When a Sb dopant on a Si site in zircon-type ZrSiO4 is calculated with DD-RSH-CAM (remark: this charge state isn't settled), the distance between Sb and its nearest neighbor O in the -4 charge state is 2.08 Å, the off-center distance of the Sb dopant, charge state -4 is 0.87 Å, the distance between Sb and its nearest neighbor O in the -5 charge state is 2.10 Å and the off-center distance of the Sb dopant, charge state -5 is 0.94 Å.